Calculated properties

With HSE, we obtain for Na₂RuO₃ (space group C2/c, no. 15) a calculated bandgap of 2.14 eV.

With HSE, we obtain for MgZnHfO₄ (space group P4₁22, no. 91) a calculated bandgap of 5.28 eV.

With HSE, we obtain for Sr3Ca4O5(O2)2 (space group I4/mmm) a calculated bandgap of 4.47 eV.

With r²SCANh, we obtain for Hf₁₁MoN₁₆ (space group P-4, no. 81) a calculated bandgap of 0.68 eV.

Calculations on Gd2ZrO5 (space group Cmcm) with HSE yield a calculated bandgap of 5.49 eV.

Calculations on CaNb₂O₄ (space group Pbcn, no. 60) with DD-RSH-CAM with spin-orbit coupling yield a calculated bandgap of 2.37 eV.

With r²SCAN+rVV10, we obtain for TiZnAl₁₇As₁₉ (space group P1, no. 1) a calculated bandgap of 1.26 eV.

With r²SCAN, we obtain for Hg₂CdTeSeS (space group Cc, no. 9) a calculated bandgap of 0.00 eV.